Calculated properties

r2SCAN+SOC + Boltzmann transport with a constant mean free path gives La3MgBi5 (P63/mcm) (r2SCAN structure) (remark: the same calculation in r2SCAN missed its lab check; without dispersion, so weakly bound layers or chains may lie too far apart; a component's sign depends on the scattering that is assumed) an ordinary Hall coefficient for B ∥ a and ωcτ ≪ 1 at 295 K (RH < 0 for electrons) of -2.01 ×10⁻¹⁰ m³/C, a 295 K low-field ordinary Hall coefficient (B along c, electrons negative, holes positive) of 7.26 ×10⁻¹⁰ m³/C and a 295 K ordinary Hall coeff. (low field, avg. over directions, − for electrons, + for holes) of 1.08 ×10⁻¹⁰ m³/C.